Crystal, Space group, Functional, Result
BiMoF6, R-3, r2SCAN+U, closest Mo–F contact distance 2.07 Å; closest Bi–F contact distance 2.27 Å
Cl6MnTe, C2/m, r2SCAN+U+rVV10, closest Mn–Cl contact distance 2.56 Å; closest Te–Cl contact distance 2.56 Å
InPd5Pt6, Immm, r²SCAN, closest Pd–In contact distance 2.76 Å; Pt–Pt nearest-neighbor distance 2.76 Å; closest Pd–Pt contact distance 2.77 Å
Ca3Cr2Li4N6, C2/m, r²SCAN, closest Cr–N contact distance 1.79 Å; closest Li–N contact distance 1.99 Å; closest Ca–N contact distance 2.42 Å